HSE06+D3 predicts that C6H4BrNO3 (space group P21/c) (at 3 GPa) has a d_max from C to its first coordination shell of 1.399 Å and a relative volume change of -15.86 %.
DFT (r2SCAN) gives Ge3Si2C (space group Cm) (+1% biaxial strain in the (001) plane) a d_max from C to its first coordination shell of 2.073 Å and an out-of-plane strain ε⊥ for the (001) orientation of -0.549 %.